Simulation summary

Compound  Space group  System  Functional  Remark  Only thermodynamically stable charge state [e]
wurtzite GaN  P63mc  Be on Ga's site next to S on N's site  HSE06  shallow levels aren't counted  0
Ge-I  -  Sb substitutional paired with a Si substitutional (Sb_Ge–Si_Ge)  HSE06  shallow levels aren't counted  1
zinc-blende GaAs  F-43m, #216  C on the As site paired with Mg on the Ga site (C_As–Mg_Ga)  HSE06  shallow levels aren't counted  -2